Calculations on a (111)-oriented surface of ScSb5O14 (space group P-1) (on: cation) with DFT (r2SCAN) (remark: with the H2O and NH3 split) yield an adsorption energy difference (H2O minus NH3) at a metal or metalloid cation site of -0.40 eV.
Calculations on the (10-12) surface of quartz-type BAsO4 (space group P3121) with DFT (r2SCAN) (remark: with the H2O and NH3 split) yield an adsorption energy difference (H2O minus NH3) at a metal or metalloid cation site of -0.45 eV.